DFT results

Calculations on PrCu4Al (2 0 1) [Cmmm] with r²SCAN yield a γ_surf of 1.5 J m-2.
Calculations on Li3Mg4Ni (3 1 0) [P4/mmm] (nonmagnetic calculation) with r²SCAN yield a γ_surf of 0.8 J m-2.
Calculations on TiTa4B6 (0 8 1) [Cmmm] with r²SCAN yield a γ_surf of 3.5 J m-2.
With r2SCAN+rVV10, we obtain for Sc3AuO (0 0 1) [I4/mcm] a γ_surf of 1.8 J m-2.